At the r²SCAN level, CaGe (Cmcm) shows a net magnetic moment μ of 0.00 μB/atom.

According to HSE, ScMnBi₂O₆ (C2/c) has a max. atomic moment of 3.32 μ_B, a magnetisation μ0M of 0.00 T and an energy of the lowest non-ferromagnetic order relative to the ferromagnetic state of -1 meV per magnetic atom.

At the r2SCAN+DMFT at 600 K with a fixed double counting level, iron digermanide (FeGe₂) (I4/mcm) shows a smaller of the magnetic-ion shares of the valence and conduction band edge states in DMFT, taken as 0 when no gap exists or a wide band sets it of 0.00 % and a mean persistent Fe moment (DMFT) of 0.92 μ_B.

At the an optimally tuned hybrid (PBE-based, with a spin-orbit correction) level, CuAu2NbTe4 (P-42m) shows a calculated energy difference ΔEg between the smallest direct and fundamental band gaps using the optimally tuned (OT) hybrid of 0.50 eV.

At the HSE level, Ba₄MgC₄N₈F₂ (I4̄) shows a calculated electronic band gap of 4.94 eV.

According to r2SCAN+rVV10, ordered K₀.₅Na₀.₅Cl (R3̄m) has a formation energy from the elements of -2.20 eV atom⁻¹.

At the r²SCAN level, BaSrCu2O4 (P4/mmm) shows a max. atomic moment of 0.45 μ_B, a magnetisation μ0M of 0.00 T and an energy of the lowest non-ferromagnetic order relative to the ferromagnetic state of -22 meV per magnetic atom.

According to r²SCAN, PbMoTi₂ (P4/mmm) has a bulk modulus of 138 GPa.